Q: What does r2SCAN+rVV10 shifted to the HSE06 gap give for Ba8IP5 [I-4, no. 82]?
A: The long-wavelength refractive index is 2.79, the ε_inf is 7.77, the optical constant n at 589 nm is 3.55, the birefringence Δn at long wavelengths is 0.056, the Δn at 589 nm is 0.009 and the direct-transition absorption onset at α = 1 × 10⁴ cm⁻¹ is 1.84 eV.